| crystal | case | functional | remark | result |
|---|---|---|---|---|
| an isolated pair of neutral C and K atoms | lowest electronic state found, spin-unrestricted | scalar-relativistic r2SCAN | - | net number of unpaired spins at a separation of 0.35 Å 1; net number of unpaired spins at a separation of 0.4 Å 1; net number of unpaired spins at a separation of 0.45 Å 1; net number of unpaired spins at a separation of 0.5 Å 1; net number of unpaired spins at a separation of 0.6 Å 1; net number of unpaired spins at a separation of 0.7 Å 1 |
| amorphous InGaZnO4 of low density (4.75 g/cm³) | O atom (neighbours Ga at 1.85 Å (which has 4 O), Zn at 1.99 Å (4 O), In at 2.07 Å (5 O)), defect-free, quenched sample 4, 1 eV broadening, energy scale calibrated to ZnO's measured peak | r2SCAN with half a core hole | such values missed their lab check; a learned potential made the glass | E_onset (O K-edge, σ = 0.25 Mb) 531.71 eV; E_centroid (O K-edge XAS, 528–548 eV) 539.00 eV; O K-edge XAS peak position (1st of 3 peaks) 533.3 eV; O K-edge NEXAFS peak energy (2nd peak out of 3) 536.1 eV; photon energy at the 3rd of 3 O K-edge absorption maxima 539.4 eV |